Compound & Symmetry & Theory & Result \\
\hline
NbNi15Ge4 & P4/mmm, no. 123 & r²SCAN & unscreened plasma frequency 1.90 eV; Fermi-surface rms average of vF 2.89 ×10⁵ m/s; ρ·λ 40.6 ×10⁻¹⁶ Ω m²; ωp,min 1.24 eV; maximum plasma frequency 2.16 eV; best-axis ρλ 30.9 ×10⁻¹⁶ Ω m² \\
MoCo10B3 & Fm-3m, no. 225 & r²SCAN & unscreened plasma frequency 2.10 eV; Fermi-surface rms average of vF 1.77 ×10⁵ m/s; ρ·λ 26.7 ×10⁻¹⁶ Ω m²; spin polarization P of the electric current 27 % \\